First-principles data

Formula; Space group; Case; Functional; Remark; Result
Ge₇C; P4̄3m, cubic; -; DFT (PBEsol); -; "density of states within about 0.2 eV of the Fermi energy 0.099 states/eV per atom; Hill shear modulus 48.82 GPa; polycrystalline Young's modulus (Hill) 122.5 GPa; stiffness matrix element C11 132.0 GPa; stiffness matrix element C12 58.84 GPa; stiffness matrix element C44 59.23 GPa"
Ni3Pt4Cu; P4/mmm; +1% uniaxial strain along [001]; DFT (LDA); -; "density of states within about 0.2 eV of the Fermi energy 1.508 states/eV per atom; spin polarisation near the Fermi level -28.23 %; highest spin magnetic moment among all atomic sites 0.576 μB; magneto-crystalline anisotropy energy per atom (positive values indicate an easy axis) 0.232 meV per atom; MCA energy density (+ easy axis, − easy plane) 2.941 MJ/m³; M_orb for the most magnetic atomic species 0.001 μB"
HfCu₄Zn; F4̄3m, cubic; -; DFT (LDA); -; density of states within about 0.2 eV of the Fermi energy 0.197 states/eV per atom
SrHfFe₄Ge₄; C2/m, monoclinic; -; DFT (PBEsol); -; "density of states within about 0.2 eV of the Fermi energy 0.649 states/eV per atom; spin polarisation near the Fermi level -1.87 %; highest spin magnetic moment among all atomic sites 1.894 μB"
Y2Pt3PdAl2; P3m1; -1% uniaxial strain along [0001]; hybrid DFT (HSE06); -; density of states within about 0.2 eV of the Fermi energy 0.450 states/eV per atom
MoCo4Al5; P4/mmm; -3% biaxial strain in the (100) plane; WC; doubtful: the average over energy may be far from the value at the Fermi level itself, and can even change the other way; density of states within about 0.2 eV of the Fermi energy 0.590 states/eV per atom
ordered CuTe₀.₅S₀.₅; Cmc2₁, orthorhombic; -; vdW-DF-cx; -; density of states within about 0.2 eV of the Fermi energy 0.239 states/eV per atom
Ge₆SiC; P3m1, trigonal; -1.2% biaxial strain in the (0001) plane; N12; -; "density of states within about 0.2 eV of the Fermi energy 0.088 states/eV per atom; strain energy E_s 3.611 meV per atom; average in-plane normal stress (+ tensile, − compressive) -2.335 GPa"
HfZr4Hg; P4/mmm; -; DFT (LDA); -; density of states within about 0.2 eV of the Fermi energy 1.003 states/eV per atom
BaAg2AlTe4; I-42m; on the lattice of BaAg2AlSe4; DFT (r2SCAN); -; density of states within about 0.2 eV of the Fermi energy 0.302 states/eV per atom
Cu₅Zn₂Al; I4/mmm, tetragonal; -; r²SCAN+SOC; -; density of states within about 0.2 eV of the Fermi energy 0.260 states/eV per atom
CoB; I4₁/amd, tetragonal; +0.5% biaxial strain in the (001) plane; DFT (PBEsol); doubtful: the average over energy may be far from the value at the Fermi level itself, and can even change the other way; density of states within about 0.2 eV of the Fermi energy 0.716 states/eV per atom